DFT results

## gas-phase reaction MoHCl3 → MoCl2 + HCl
PBE0-D3(BJ) results
absolute value of the TS imaginary frequency: 486 cm^-1
RTS(Mo-H) for bond breaking: 2.433 Å
RTS(Mo-Cl) for bond breaking: 2.600 Å
r‡(Cl···H), forming: 1.312 Å